Simulation summary

Formula	System	Method	Remark	Result
the gas-phase reaction Al(MeCp)3 → Al(MeCp)2 + MeCp	-	a collision-limit estimate on ωB97M(2)//PBE0-D3(BJ)	not checked against measurements	upper-bound log10 k(p→∞) at 200 °C, with k in s⁻¹ -8.9; upper-bound log10 k(p→∞) at 300 °C, with k in s⁻¹ -3.7; upper-bound log10 k(p→∞) at 400 °C, with k in s⁻¹ 0.0
gas-phase reaction NbO(NEt2)3 → NbO(NEt2)2 + NEt2	-	a collision-limit estimate on PBE0-D3(BJ)	not checked against measurements	upper-bound log10 k(p→∞) at 200 °C, with k in s⁻¹ -16.9; upper-bound log10 k(p→∞) at 300 °C, with k in s⁻¹ -10.4; upper-bound log10 k(p→∞) at 400 °C, with k in s⁻¹ -5.8
gas-phase reaction ZrCl3(NEtMe) → ZrCl3 + NEtMe	-	a collision-limit estimate on ωB97M(2)//PBE0-D3(BJ)	not checked against measurements	upper-bound log10 k(p→∞) at 200 °C, with k in s⁻¹ -23.0; upper-bound log10 k(p→∞) at 300 °C, with k in s⁻¹ -15.6; upper-bound log10 k(p→∞) at 400 °C, with k in s⁻¹ -10.5
gas-phase reaction AlH2F → AlH2 + F	-	a collision-limit estimate on PBE0-D3(BJ)	not checked against measurements	upper-bound log10 k(p→∞) at 200 °C, with k in s⁻¹ -53.1; upper-bound log10 k(p→∞) at 300 °C, with k in s⁻¹ -40.9; upper-bound log10 k(p→∞) at 400 °C, with k in s⁻¹ -32.3
the gas-phase reaction Sc(vinyl)Cl2 → ScCl2 + vinyl	-	a collision-limit estimate on ωB97M(2)//PBE0-D3(BJ)	not checked against measurements	upper-bound log10 k(p→∞) at 200 °C, with k in s⁻¹ -19.3; upper-bound log10 k(p→∞) at 300 °C, with k in s⁻¹ -12.7; upper-bound log10 k(p→∞) at 400 °C, with k in s⁻¹ -8.1
the gas-phase reaction LaCp2Me → LaCp2 + Me	-	a collision-limit estimate on PBE0-D3(BJ)	not checked against measurements	upper-bound log10 k(p→∞) at 200 °C, with k in s⁻¹ -11.4; upper-bound log10 k(p→∞) at 300 °C, with k in s⁻¹ -6.6; upper-bound log10 k(p→∞) at 400 °C, with k in s⁻¹ -3.2
gas-phase reaction VF → V + F	-	a collision-limit estimate on PBE0-D3(BJ)	not checked against measurements; a ground state's spin is unsure	upper-bound log10 k(p→∞) at 200 °C, with k in s⁻¹ -48.4; upper-bound log10 k(p→∞) at 300 °C, with k in s⁻¹ -37.3; upper-bound log10 k(p→∞) at 400 °C, with k in s⁻¹ -29.5
gas-phase reaction ZnMe(OPh) → ZnMe + OPh	-	a collision-limit estimate on PBE0-D3(BJ)	not checked against measurements	upper-bound log10 k(p→∞) at 200 °C, with k in s⁻¹ -14.7; upper-bound log10 k(p→∞) at 300 °C, with k in s⁻¹ -9.0; upper-bound log10 k(p→∞) at 400 °C, with k in s⁻¹ -4.9
gas-phase reaction [AlMe2(NEt2)]2 → 2 AlMe2(NEt2)	-	a collision-limit estimate on ωB97M(2)//PBE0-D3(BJ)	not checked against measurements	upper-bound log10 k(p→∞) at 200 °C, with k in s⁻¹ -3.0; upper-bound log10 k(p→∞) at 300 °C, with k in s⁻¹ 1.1; upper-bound log10 k(p→∞) at 400 °C, with k in s⁻¹ 3.9
gas-phase reaction Ir(iPr-amd)(C2H4)2 → Ir(iPr-amd)(C2H4) + C2H4	iPr-amd: N,N'-diisopropylacetamidinato	a collision-limit estimate on ωB97M(2)//PBE0-D3(BJ)	not checked against measurements	upper-bound log10 k(p→∞) at 200 °C, with k in s⁻¹ -3.4; upper-bound log10 k(p→∞) at 300 °C, with k in s⁻¹ 0.6; upper-bound log10 k(p→∞) at 400 °C, with k in s⁻¹ 3.4
gas-phase reaction RuCl3 → RuCl2 + Cl	-	a collision-limit estimate on CCSD(T)//PBE0-D3(BJ)	not checked against measurements; spin-orbit coupling is treated only roughly; the program warned about an electronic state	upper-bound log10 k(p→∞) at 200 °C, with k in s⁻¹ -7.9; upper-bound log10 k(p→∞) at 300 °C, with k in s⁻¹ -3.8; upper-bound log10 k(p→∞) at 400 °C, with k in s⁻¹ -1.0
the gas-phase reaction Ir(MeCp)(C4H6) → Ir(MeCp) + butadiene	C4H6: butadiene	a collision-limit estimate on r2SCAN-D4//PBE0-D3(BJ)	not checked against measurements	upper-bound log10 k(p→∞) at 200 °C, with k in s⁻¹ -28.2; upper-bound log10 k(p→∞) at 300 °C, with k in s⁻¹ -19.6; upper-bound log10 k(p→∞) at 400 °C, with k in s⁻¹ -13.5
gas-phase reaction VBr3 → VBr2 + Br	-	a collision-limit estimate on r2SCAN-D4//PBE0-D3(BJ)	not checked against measurements; the program warned about an electronic state	upper-bound log10 k(p→∞) at 200 °C, with k in s⁻¹ -17.7; upper-bound log10 k(p→∞) at 300 °C, with k in s⁻¹ -11.8; upper-bound log10 k(p→∞) at 400 °C, with k in s⁻¹ -7.7
gas-phase reaction Cu(Me-amd)2 → Cu(Me-amd) + Me-amd	Me-amd: N,N'-dimethylacetamidinato	a collision-limit estimate on ωB97M-V//PBE0-D3(BJ)	not checked against measurements	upper-bound log10 k(p→∞) at 200 °C, with k in s⁻¹ -10.4; upper-bound log10 k(p→∞) at 300 °C, with k in s⁻¹ -5.1; upper-bound log10 k(p→∞) at 400 °C, with k in s⁻¹ -1.4
gas-phase reaction Si(OMe)3(dmae) → Si(OMe)3 + dmae	dmae: 2-dimethylaminoethoxo	a collision-limit estimate on PBE0-D3(BJ)	not checked against measurements	upper-bound log10 k(p→∞) at 200 °C, with k in s⁻¹ -32.1; upper-bound log10 k(p→∞) at 300 °C, with k in s⁻¹ -22.8; upper-bound log10 k(p→∞) at 400 °C, with k in s⁻¹ -16.3
the gas-phase reaction Ge2H6 → GeH2(GeH3) + H	-	a collision-limit estimate on CCSD(T)//PBE0-D3(BJ)	not checked against measurements	upper-bound log10 k(p→∞) at 200 °C, with k in s⁻¹ -20.7; upper-bound log10 k(p→∞) at 300 °C, with k in s⁻¹ -14.0; upper-bound log10 k(p→∞) at 400 °C, with k in s⁻¹ -9.3
the gas-phase reaction YCp3(PMe3) → YCp3 + PMe3	-	a collision-limit estimate on PBE0-D3(BJ)	not checked against measurements	upper-bound log10 k(p→∞) at 200 °C, with k in s⁻¹ 8.6; upper-bound log10 k(p→∞) at 300 °C, with k in s⁻¹ 10.4; upper-bound log10 k(p→∞) at 400 °C, with k in s⁻¹ 11.6
gas-phase reaction Hf(NiPr2)4 → Hf(NiPr2)3 + NiPr2	-	a collision-limit estimate on ωB97M(2)//PBE0-D3(BJ)	not checked against measurements; the functionals disagree widely	upper-bound log10 k(p→∞) at 200 °C, with k in s⁻¹ -18.6; upper-bound log10 k(p→∞) at 300 °C, with k in s⁻¹ -11.6; upper-bound log10 k(p→∞) at 400 °C, with k in s⁻¹ -6.7
gas-phase reaction Mo(CO)5 → Mo(CO)4 + CO	-	a collision-limit estimate on ωB97M(2)//PBE0-D3(BJ)	not checked against measurements	upper-bound log10 k(p→∞) at 200 °C, with k in s⁻¹ 0.8; upper-bound log10 k(p→∞) at 300 °C, with k in s⁻¹ 3.8; upper-bound log10 k(p→∞) at 400 °C, with k in s⁻¹ 5.9
the gas-phase reaction AlMe2Et → AlMe2 + Et	-	a collision-limit estimate on ωB97M-V//PBE0-D3(BJ)	not checked against measurements	upper-bound log10 k(p→∞) at 200 °C, with k in s⁻¹ -17.9; upper-bound log10 k(p→∞) at 300 °C, with k in s⁻¹ -11.6; upper-bound log10 k(p→∞) at 400 °C, with k in s⁻¹ -7.1
gas-phase reaction MoCl5(AsH3) → MoCl5 + AsH3	-	a collision-limit estimate on r2SCAN-D4//PBE0-D3(BJ)	not checked against measurements; at the collision or kT/h limit	upper-bound log10 k(p→∞) at 300 °C, with k in s⁻¹ 13.1; upper-bound log10 k(p→∞) at 400 °C, with k in s⁻¹ 13.1
gas-phase reaction Cd(OEt)2 → Cd(OEt) + OEt	-	a collision-limit estimate on ωB97M(2)//PBE0-D3(BJ)	not checked against measurements	upper-bound log10 k(p→∞) at 200 °C, with k in s⁻¹ -11.2; upper-bound log10 k(p→∞) at 300 °C, with k in s⁻¹ -5.7; upper-bound log10 k(p→∞) at 400 °C, with k in s⁻¹ -1.9
the gas-phase reaction [BiI3]2 → 2 BiI3	-	a collision-limit estimate on r2SCAN-D4//PBE0-D3(BJ)	not checked against measurements; at the collision or kT/h limit	upper-bound log10 k(p→∞) at 200 °C, with k in s⁻¹ 13.0
gas-phase reaction WCl5(OH) → WCl5 + OH	-	a collision-limit estimate on CCSD(T)//PBE0-D3(BJ)	not checked against measurements; spin-orbit coupling is treated only roughly	upper-bound log10 k(p→∞) at 200 °C, with k in s⁻¹ -12.8; upper-bound log10 k(p→∞) at 300 °C, with k in s⁻¹ -7.5; upper-bound log10 k(p→∞) at 400 °C, with k in s⁻¹ -3.8
gas-phase reaction ZnMe(NHMe) → ZnMe + NHMe	-	a collision-limit estimate on CCSD(T)//PBE0-D3(BJ)	not checked against measurements	upper-bound log10 k(p→∞) at 200 °C, with k in s⁻¹ -19.1; upper-bound log10 k(p→∞) at 300 °C, with k in s⁻¹ -12.7; upper-bound log10 k(p→∞) at 400 °C, with k in s⁻¹ -8.2
gas-phase reaction MoEt4 → MoEt3 + Et	-	a collision-limit estimate on r2SCAN-D4//PBE0-D3(BJ)	not checked against measurements	upper-bound log10 k(p→∞) at 200 °C, with k in s⁻¹ -5.4; upper-bound log10 k(p→∞) at 300 °C, with k in s⁻¹ -0.9; upper-bound log10 k(p→∞) at 400 °C, with k in s⁻¹ 2.3
gas-phase reaction MgCp(tBu) → MgCp + tBu	-	a collision-limit estimate on PBE0-D3(BJ)	not checked against measurements	upper-bound log10 k(p→∞) at 200 °C, with k in s⁻¹ -2.0; upper-bound log10 k(p→∞) at 300 °C, with k in s⁻¹ 1.6; upper-bound log10 k(p→∞) at 400 °C, with k in s⁻¹ 4.2
gas-phase reaction AlMe2Cl(AsH3) → AlMe2Cl + AsH3	-	a collision-limit estimate on r2SCAN-D4//PBE0-D3(BJ)	not checked against measurements	upper-bound log10 k(p→∞) at 200 °C, with k in s⁻¹ 12.9
gas-phase reaction GeMe3(Me-amd) → GeMe3 + Me-amd	Me-amd: N,N'-dimethylacetamidinato	a collision-limit estimate on CCSD(T)//PBE0-D3(BJ)	not checked against measurements; the program warned about an electronic state	upper-bound log10 k(p→∞) at 200 °C, with k in s⁻¹ -19.1; upper-bound log10 k(p→∞) at 300 °C, with k in s⁻¹ -12.2; upper-bound log10 k(p→∞) at 400 °C, with k in s⁻¹ -7.4
gas-phase reaction ReO3Br → ReO3 + Br	-	a collision-limit estimate on CCSD(T)//PBE0-D3(BJ)	not checked against measurements	upper-bound log10 k(p→∞) at 200 °C, with k in s⁻¹ -20.9; upper-bound log10 k(p→∞) at 300 °C, with k in s⁻¹ -14.3; upper-bound log10 k(p→∞) at 400 °C, with k in s⁻¹ -9.7
gas-phase reaction Hf(NMe2)3(NSi2H6) → Hf(NMe2)3 + NSi2H6	NSi2H6: disilylamido	a collision-limit estimate on r2SCAN-D4//PBE0-D3(BJ)	not checked against measurements	upper-bound log10 k(p→∞) at 200 °C, with k in s⁻¹ -31.3; upper-bound log10 k(p→∞) at 300 °C, with k in s⁻¹ -22.4; upper-bound log10 k(p→∞) at 400 °C, with k in s⁻¹ -16.2
gas-phase reaction SI2 → SI + I	-	a collision-limit estimate on CCSD(T)//PBE0-D3(BJ)	not checked against measurements; spin-orbit coupling is treated only roughly	upper-bound log10 k(p→∞) at 200 °C, with k in s⁻¹ -0.7; upper-bound log10 k(p→∞) at 300 °C, with k in s⁻¹ 2.1; upper-bound log10 k(p→∞) at 400 °C, with k in s⁻¹ 4.1